DFT results

r²SCAN run on Ni6ZnGe (P-6m2) finished: maximum ρλ over the transport axes = 25.4 ×10⁻¹⁶ Ω m²
r²SCAN run on Y8SiSe3S4 (R-3m) finished: maximum ρλ over the transport axes = 25.8 ×10⁻¹⁶ Ω m²
r²SCAN run on CaFe4As3 (Pnma) finished: maximum ρλ over the transport axes = 64.4 ×10⁻¹⁶ Ω m²
r2SCAN+rVV10 run on AgSbTe (C2/m) finished: maximum ρλ over the transport axes = 91.8 ×10⁻¹⁶ Ω m²
r²SCAN run on VNiRhPt (I-4m2) finished: maximum ρλ over the transport axes = 11.5 ×10⁻¹⁶ Ω m²
r²SCAN run on Hf4InC2Bi (P-6m2) finished: maximum ρλ over the transport axes = 89.1 ×10⁻¹⁶ Ω m²
r²SCAN run on Y6AgAu5 (Cmmm) finished: maximum ρλ over the transport axes = 15.0 ×10⁻¹⁶ Ω m²
r2SCAN+U+rVV10 run on RbAgMn2Br8 (P-3) finished: maximum ρλ over the transport axes = 308 ×10⁻¹⁶ Ω m², transport spin polarization = 100 %